First-principles data

| Crystal | Space group | System | Method | Remark | Result |
|---|---|---|---|---|---|
| monoclinic Mg₂Zn₂S₃Se | Pm, No. 6 | ε = +1.6% along [010], all other strain components zero | PBEsol | - | strain energy Es 1.642 meV atom⁻¹; stress along the uniaxial loading direction (positive for tension) 1.502 GPa |
| orthorhombic Sr₂YScNi₄Zn₂ | C222, No. 21 | with the lattice vectors of Sr₂YScPt₄Zn₂ | PBEsol | - | frequency of the lowest Γ-point optical mode (negative values denote imaginary frequencies) 43.62 cm⁻¹ |
| InAl4As2Sb3 | Cm | +1% uniaxial strain along [010] | HSE06 | without LO-TO splitting | highest optical phonon frequency at Γ 345 cm⁻¹ |
| tetragonal In₂Ga₅Sb₇ | I4̄m2, No. 119 | - | PBEsol | - | frequency of the lowest Γ-point optical mode (negative values denote imaginary frequencies) 30.87 cm⁻¹; κl,avg (300 K) 10.46 W m⁻¹ K⁻¹; κph(300 K) perpendicular to the c axis 12.09 W m⁻¹ K⁻¹; isotropic average of the lattice thermal conductivity tensor at 300 K in the absence of isotopic disorder 10.56 W m⁻¹ K⁻¹ |
| rhombohedral ordered Ba₀.₅Sr₀.₅F | R3̄m, No. 166 | with the lattice vectors of BaCaF₂ | r2SCAN | - | mean nearest-neighbor separation 2.445 angstrom; mean distance between the strontium site and the 2 closest atoms 2.377 angstrom |
| orthorhombic In₂Sc₂Ni | Fmmm, No. 69 | - | PBEsol | - | mean density of states in a window of roughly ±0.4 eV centred on EF 0.817 states/eV per atom; maximum zone-centre phonon frequency ω_max of the modelled cell 230.3 cm⁻¹ |
| MgCd2ZnSe4 | Pm | - | optB88-vdW | - | volume 27 A^3/atom |
| Na2Bi2O2SSe | P4mm | - | r2SCAN | - | frequency of the lowest Γ-point optical mode (negative values denote imaginary frequencies) -40.80 cm⁻¹; mean electronic dielectric constant ε∞ 7.222; n∞ (orientational average) 2.687 |